| Crystal | Symmetry | Method | Heat of formation [eV/atom] |
|---|---|---|---|
| KNa2BN2 | I4/mmm | DFT (PBEsol) | -0.5 |
| BaZnGa | P63/mmc | DFT (PBEsol) | -0.3 |
| Mn4Fe2Si5Ge | Imm2, No. 44 | SevenNet-0 (machine-learned potential) | -0.3 |
| Sr3CaSe4 | Cmmm, No. 65 | SCAN+rVV10 | -2.3 |